N12 predicts that Y<sub>3</sub>MgO (Pm-3m, #221) has a volume of 21.9 Å3/atom.
rVV10 predicts that GaSb<sub>3</sub>Se<sub>4</sub>Te<sub>2</sub> (R3m, #160) (+1.6% equibiaxial strain in (0001), other strain components zero) (remark: without LO-TO splitting) has a highest optical phonon frequency at Γ of 178 1/cm.
DFT-r2SCAN predicts that BiLi<sub>2</sub>RbBrCl<sub>5</sub> (P1, #1) has a m<sub>e</sub>* of 1.11 mₑ.
DFT-PBEsol predicts that InScY<sub>2</sub>N<sub>4</sub> (Cmmm, #65) ((001) in-plane biaxial strain of -2.4%) (remark: doubtful) has a one-third of the trace of the high-frequency dielectric tensor of 10.11 and a long-wavelength index of refraction (isotropic average) of 3.179.